Calculated properties

tetragonal Rb2HgO2(110)/cubic Si(111) interface, lattice match 3 / r²SCAN+rVV10 with HSE06 band edges / valence band lineup (film measured from the substrate) -1.90 eV / conduction band lineup (film measured from the substrate) 0.380 eV
rhombohedral Sb2Te3(0001)/β-NaN3(01-12) interface / r²SCAN+rVV10 with HSE06 band edges / valence band lineup (film measured from the substrate) 1.40 eV / conduction band lineup (film measured from the substrate) -3.62 eV
antiperovskite K3OI(100)/monoclinic BiVO4(010) interface / r²SCAN+rVV10 with HSE06 band edges / valence band lineup (film measured from the substrate) 0.634 eV / conduction band lineup (film measured from the substrate) -0.150 eV
P42/nmc ZrO2(100) on P-3m1 CaZn2P2(0001) / r²SCAN+rVV10 with HSE06 band edges / valence band lineup (film measured from the substrate) -3.45 eV / conduction band lineup (film measured from the substrate) 0.746 eV
rhombohedral GeTe(11-20)/trigonal BaZnO2(10-10) interface / r²SCAN+rVV10 with HSE06 band edges / valence band lineup (film measured from the substrate) 2.47 eV / conduction band lineup (film measured from the substrate) -0.802 eV
tetragonal NiF2(110)/rock-salt KH(100) interface / r²SCAN+rVV10 with HSE06 band edges / valence band lineup (film measured from the substrate) -2.06 eV / conduction band lineup (film measured from the substrate) -0.581 eV
P63/mmc SrAgP(0001) on I4/mmm Sr4As2O(101) / r²SCAN+rVV10 with HSE06 band edges / valence band lineup (film measured from the substrate) 1.13 eV / conduction band lineup (film measured from the substrate) 0.321 eV
Pna21 ZnCl2(010) on R-3m LiRhO2(10-14) / r²SCAN+rVV10 with HSE06 band edges / valence band lineup (film measured from the substrate) -2.00 eV / conduction band lineup (film measured from the substrate) 0.184 eV
C2/m AlWO4(20-1) on I4/mmm Sr2TiO4(110) / r²SCAN+rVV10 with HSE06 band edges / valence band lineup (film measured from the substrate) 0.171 eV / conduction band lineup (film measured from the substrate) -1.03 eV
trigonal SrMg2As2(0001)/rhombohedral YOF(0001) interface / r²SCAN+rVV10 with HSE06 band edges / valence band lineup (film measured from the substrate) 4.56 eV / conduction band lineup (film measured from the substrate) -0.241 eV
tetragonal HfO2(100)/cubic Ho2O3(110) interface / r²SCAN+rVV10 with HSE06 band edges (remark: 4f levels left out) / valence band lineup (film measured from the substrate) 0.375 eV / conduction band lineup (film measured from the substrate) 1.14 eV
Pm-3m CsCl(110) on P42/mmc PtS(101) / r²SCAN+rVV10 with HSE06 band edges / valence band lineup (film measured from the substrate) -2.28 eV / conduction band lineup (film measured from the substrate) 2.74 eV